DFT results

Within HSE06 on r2SCAN geometries, an In atom (bonded to 5 O; 3.54 Å from the defect) at interstitial H (charge +1; as a hydroxyl; nearest metals Ga at 2.4 Å, Zn at 2.6 Å, In at 2.7 Å, Ga at 2.8 Å and In at 2.9 Å) in amorphous In-Ga-Zn oxide (In:Ga:Zn = 2:2:1) (remark: such values missed their lab check, which had only other elements; a learned potential made the glass) is found to have a nuclear quadrupole interaction constant C_Q(¹¹⁵In) of 342 MHz.
the first intermediate in the aqueous cleavage of the Si-N bond of Si(OSi(OH)3)(OH)2-NHSiH3 (a cluster model of nitride with silica on it) by acid hydrolysis with H3O⁺ (3 further explicit waters, etchant at 1 mol/L, associative path; at this point: adduct) was studied in ωB97M-V/SMD//B3LYP-D4, where its WBI of the Si–N bond to the leaving group equals 0.45, its intrinsic atomic orbital (IAO) charge on the Si center equals 1.88 e and its IAO charge q(N) of the leaving atom equals -0.93 e.
The reaction Si-O + H2O → Si-OH + H-O of one molecule with one Si-O bond in SiOCN (amorphous, 11 at% H, model formula Si$_{40}$O$_{40}$N$_{18}$C$_{10}$H$_{14}$) (lowest value found among bonds of this type) was studied in r2SCAN+rVV10 (remark: this method missed its lab check on reaction energies; the glass is a bond-switching model), where its reaction energy relative to the gas-phase molecule and the pristine glass (negative = exothermic) equals -1.16 eV.
Within r2SCAN+rVV10, the etch step (*CH2)SiF2(CH3) + HF(g) + H2O(g) → *CH3 + H2O(g) + SiF3(CH3)(g) (HF breaking the last Si-C back bond, with H2O as the proton's relay) on hydroxylated α-cristobalite SiO$_2$(101) surface with a single-silanol density of 4.9 OH/nm² (surface area of 1.63 nm² per cell) is found to have a lower bound on the imaginary frequency of the first-order saddle point of 705 cm-1.
wurtzite-structure Al$_{0.83}$Sc$_{0.17}$N with 16.7% of its cation sites occupied by In (fully relaxed, single Al$_{32}$Sc$_8$In$_8$N$_{48}$ SQS) was studied in HSE06, where its ε$_⊥$(0) relative to c at fixed strain equals 9.07 and its ε$_∥$(0) for E ∥ c at fixed strain equals 11.09.
Within ωB97M-V//ωB97X-D3(BJ), loss of Br⁺ from gas-phase IrO$_2$Br⁺ leaving neutral IrO$_2$ (remark: not checked against measurements) is found to have a reaction energy for dissociation at 0 K of 4.23 eV.
Within optB88-vdW//r2SCAN+rVV10, the reaction [C4H9O3P]H* + MoCl5 → [C4H9O3P]MoCl4* + HCl at a full inhibitor layer of butylphosphonic acid (bound by BuPO3H2 + OH* → PC4H10O3* + H2O; 4.7 per nm²), less one molecule per cell, on amorphous Ta$_2$O$_5$ surface bearing 4.7 OH groups per nm² (A = 1.27 nm² per cell) (remark: not checked against measurements; from a constrained structure, not a true saddle; one patch of a glass that a learned potential made; the products lie above the transition state; the reference layer relaxed to a lower form; the slab has a lower form) is found to have a saddle-point energy relative to the isolated reactants of -0.82 eV.
Within optB88-vdW//r2SCAN+rVV10, the reaction BuPO3H2 → O2P(OH)Bu* + H* (by O-H scission; BuPO3H2 = butylphosphonic acid) on clean Pt(111) (A = 1.07 nm² per cell) (remark: r2SCAN+rVV10 missed its lab check on barriers; its electronic state is in doubt) is found to have an activation barrier relative to the adsorbed state of 0.69 eV and a saddle-point energy relative to the isolated reactants of -0.72 eV.
the second transition state in the aqueous cleavage of the Si-C bond of SiF3-CH3 (a cluster model of a low-k organosilicate) by water (1 further explicit water, in pure water, associative path; at this point: Si-C breaks and H transfer) was studied in ωB97M-V/SMD//B3LYP-D4, where its WBI of the Si–C bond to the leaving group equals 0.41, its intrinsic atomic orbital (IAO) charge on the Si center equals 1.97 e and its IAO charge q(C) of the leaving atom equals -0.92 e.
Within r2SCAN, the 90-degree Shockley partial in AlAs [F$\bar{4}$3m, #216] (Burgers vector 1/6⟨112⟩, line along ⟨110⟩, glide plane (111), core structure: glide set, with the single-period reconstruction, dipole array with cores 20 Å apart) (remark: not checked against measurements; the cell has little or no gap, so it may not be converged) is found to have a minimum Al-As bond length at the Al core of 2.42 Å, a d$_{max}$(Al–As) at the Al core of 2.55 Å and an Al–Al bond distance in the Al core of 2.68 Å.
Within r2SCAN, sulfur-doped GaAs (F-43m) with a dopant concentration of 8.1×10²⁰ atoms/cm³ (3.7% of the arsenic replaced) (periodically repeated neutral dopants, lattice constants fixed at the undoped r2SCAN values) (remark: the same calculation in HSE06 missed its lab check) is found to have a SOC-induced change in the optical effective mass (undoped host, rigid-band approximation, same electron concentration) of 0.0 %.
Within BEEF-vdW + harmonic transition-state theory on rescaled rev-vdW-DF2 geometries and vibrations, outdiffusion of atomic oxygen at the nickel/silicon-terminated NiSi(111) surface (axes b < a < c, the most weakly bound atom of an adsorbed layer of 5.2 O atoms/nm² (4 per cell), with the others left on the surface, from its most stable site up to 2.15 Å deep to that on the surface) (remark: not checked against measurements; the layer reconstructs the surface, and other reconstructions may be lower; rough, as the saddle is mainly a motion of other atoms; the saddle leads to a state with a displaced host atom) is found to have a rate constant at 200 °C expressed as log₁₀(k/s⁻¹) of 8.7, a rate constant at 300 °C expressed as log₁₀(k/s⁻¹) of 9.5 and a rate constant at 400 °C expressed as log₁₀(k/s⁻¹) of 10.1.
wurtzite GaN with La on 16.7% of the cation sites ((0001) film at 0% biaxial strain, one quasi-random Ga40La8N48 cell) was studied in r2SCAN (remark: the same calculation in r2SCAN+rVV10 missed its lab check), where its basal-plane high-frequency permittivity ε$_∞$,11, 3 ∥ c equals 6.19 and its out-of-plane optical dielectric constant (parallel to c) equals 6.27.
The reaction [C2H5O]* + Hf(NMe2)4 → NMe2* + [C2H5O]Hf(NMe2)3 (Hf(NMe2)4 = tetrakis(dimethylamido)hafnium) at a full inhibitor layer of ethanol (bound by EtOH + OH* → C2H5O* + H2O; 5.9 per nm²) on amorphous HfO$_2$ surface bearing 6.7 OH groups per nm² (A = 1.19 nm² per cell) was studied in optB88-vdW//r2SCAN+rVV10 (remark: not checked against measurements; one patch of a glass that a learned potential made), where its reaction energy from the separated reactants to the adsorbed products equals -0.54 eV and its ΔE, separated reactants → separated products equals 0.39 eV.
Within scalar-relativistic Hartree-Fock, an isolated pair of neutral Na and Zn atoms (lowest electronic state found, head-on collision, by centre-of-mass energy) (remark: not checked against measurements) is found to have a closest-approach distance at 1 eV of 2.335 Å, a closest-approach distance at 3 eV of 1.903 Å, a closest-approach distance at 10 eV of 1.447 Å, a closest-approach distance at 30 eV of 1.137 Å, a closest-approach distance at 100 eV of 0.876 Å and a closest-approach distance at 300 eV of 0.647 Å.
Within ωB97M-V/SMD//B3LYP-D4 with 12 explicit outer waters, the neutral complex [NbOF(OH)$_2$(H$_2$O)$_2$] in water (singlet octahedral complex) is found to have a total intrinsic atomic orbital (IAO) charge on the outer waters of 0.19 e.